DFT results

According to r2SCAN+rVV10, ZnSrB2O5 [C2] has a ΔH_f of -2.65 eV atom⁻¹.
According to r2SCAN+rVV10, BaTeF6 [Fdd2] has a ΔH_f of -3.07 eV atom⁻¹.
At the r²SCAN level, Al47MnSc16 [I4/mmm] shows a ΔH_f of -0.48 eV atom⁻¹.
According to r2SCAN+rVV10, AlIn2Ti5 [I4/mcm] has a ΔH_f of -0.28 eV atom⁻¹.
At the r²SCAN level, ZnMg2Sc [F-43m] shows a ΔH_f of -0.14 eV atom⁻¹.
At the r²SCAN level, ordered Mg0.5Cd0.5GeP2 [I-4] shows a ΔH_f of -0.29 eV atom⁻¹.
According to r²SCAN, Al5Rh3 [Cmmm] has a ΔH_f of -0.84 eV atom⁻¹.
According to r2SCAN+rVV10, Cs2Te3 [Cmc21] has a ΔH_f of -0.92 eV atom⁻¹.
According to r2SCAN+U, SnNiLi2O4 [P2/m] has a ΔH_f of -1.89 eV atom⁻¹.
According to r²SCAN, Ni12Y2Sb7 [P-6] has a ΔH_f of -0.34 eV atom⁻¹.
At the r²SCAN level, L10 PdFe [P4/mmm] shows a ΔH_f of -0.12 eV atom⁻¹.
According to HSE06+D3, Pb4SnTeS4 [R3m] has a ΔH_f of -0.53 eV atom⁻¹.
At the r²SCAN level, La3O3Se [C2/m] shows a ΔH_f of -3.22 eV atom⁻¹.
At the r²SCAN level, CoNi4Li3O8 [C2/m] shows a ΔH_f of -1.50 eV atom⁻¹.
At the r²SCAN level, GaAl2P3 [P3m1] shows a ΔH_f of -0.67 eV atom⁻¹.
At the r²SCAN level, Bi2TiO5 [Pnma] shows a ΔH_f of -2.05 eV atom⁻¹.